First-principles data

(100) BaAg2Sn2 surface (space group I4/mmm), 7.2 Å slab; r2SCAN; electronic DOS in a window of about ±0.2 eV centered on the Fermi energy 0.573 states/eV per atom
ordered Cd0.6Zn0.4S0.6Te0.4 (space group I-4m2); r2SCAN+rVV10; calculated maximum gap around the Fermi energy 1.019 eV; calculated highest occupied to lowest unoccupied eigenvalue gap 1.019 eV
AsP, Zn substituting for As in a sheet, 1 in 16; HSE06 (remark: doubtful: a missing or small moment may come from starting with too little spin, or none); vacuum work function 5.7 eV
Ba2Mg6Si3 (space group P-62m); LAK; volume 26 Å^3/atom
InGaAlN2P (space group C2); r2SCAN; D_calc 4.930 g/cm^3; nearest-neighbor distance averaged over all atoms 2.068 Å; cell length a 5.006 Å; b 14.62 Å; length of lattice vector c 4.980 Å; interaxial angle β in the conventional cell 91.15 degrees
ordered Zr0.5Ti1.5CoNiGe2 (space group Pm); PET-OMat-S (machine-learned potential); transverse elastic wave velocity in the polycrystal 3.171 km/s; θ_D^el 433.1 K
anti-Ruddlesden–Popper Ca4Bi2O, substitutional Se impurity at the O site, substitution level 1/5; r2SCAN; cell length a 4.829 Å; length of lattice vector c 16.66 Å; average distance from the dopant site to its 4 nearest neighbors 2.683 Å; atomic volume change ΔΩ/Ω_0 4.925 %
Ni6AgBi (space group P4/mmm); HSE06 (remark: doubtful); E_f 0.1 eV atom⁻¹